Simulation summary

collision-limit rate theory on CCSD(T)//ωB97X-D3(BJ) predicts that the metathesis reaction TiH₂Cl₂ + AlH₃ → TiH₃Cl + AlH₂Cl in the gas phase (remark: not checked against measurements; no saddle was found, and the real rate may be far lower; the pair may be trapped as a complex) has a log10 of an upper bound on the rate constant in cm³ molecule⁻¹ s⁻¹ (100 °C, high-pressure limit) of -16.2, a log10 of an upper bound on the rate constant in cm³ molecule⁻¹ s⁻¹ (200 °C, high-pressure limit) of -14.6, a log10 of an upper bound on the rate constant in cm³ molecule⁻¹ s⁻¹ (300 °C, high-pressure limit) of -13.5 and a log10 of an upper bound on the rate constant in cm³ molecule⁻¹ s⁻¹ (400 °C, high-pressure limit) of -12.8.
transition-state theory on RPBE//r2SCAN+rVV10 predicts that the etch step *TiF + HF(g) → *TiF-F + H (on 1 O) (HF splitting its H-F bond) on rutile-type TiO₂(110) fluorinated to 5.2 terminal F and 5.2 bridging F per square nanometer (surface area of 1.15 nm² per cell) (remark: not checked against measurements; sensitive to the slab's thickness; the surface is metastable, as it has a lower form) has a log10 of the rate of crossing the barrier in s⁻¹ (from the gas at 1 Torr, per free site, 25 °C) of -18.3, a log10 of the rate of crossing the barrier in s⁻¹ (from the gas at 1 Torr, per free site, 250 °C) of -9.5 and a log10 of the rate of crossing the barrier in s⁻¹ (from the gas at 1 Torr, per free site, 600 °C) of -4.8.
ωB97M-V//ωB97X-D3(BJ) predicts that the homogeneous gas-phase protolytic reaction between Rh(OH)₂F₄ and H₂O producing Rh(OH)₃F₃ and HF (remark: this method missed its lab check on transition metals' reaction enthalpies) has a reaction enthalpy at 298 K of -15.0 kJ/mol, a Gibbs energy of reaction at 100 °C and 1 bar of -10.4 kJ/mol, a Gibbs energy of reaction at 200 °C and 1 bar of -9.2 kJ/mol, a Gibbs energy of reaction at 300 °C and 1 bar of -8.1 kJ/mol and a Gibbs energy of reaction at 400 °C and 1 bar of -7.0 kJ/mol.
optB88-vdW//rev-vdW-DF2 predicts that the SiHCl₂ adsorbate on the Si termination of Mo₃Si(110) with an existing N(CH₃)₂ adlayer (3.7 N(CH₃)₂ nm⁻²) (in-plane cell area 1.35 nm²) (remark: the same calculation in rev-vdW-DF2 missed its lab check on clean surfaces; the search may have missed a lower arrangement of the layer) has a formation energy (against HCl(g), SiH4(g) and H2(g)) of -2.61 eV and a change in adsorption energy from the clean surface (positive if weaker) of 0.23 eV.